Computed values

rev-vdW-DF2 predicts that the band of the Si-H stretch of SiH bonded to two N and O (one mode per cell) at the reacting site after the step Hf-O-H* + SiH(NMe2)3 → Hf-O-SiH(NMe2)2* + HNMe2 (earlier: HfCl4 binds at O-H and loses Cl as HCl, then H2O replaces the grafted group's Cl with OH, releasing HCl (three times)) on α-cristobalite SiO2(101) with 4.9 single silanols per nm² (1.6 nm² cell) (remark: the product may have lower forms) has a mean length of the stretching bonds of 1.491 Å.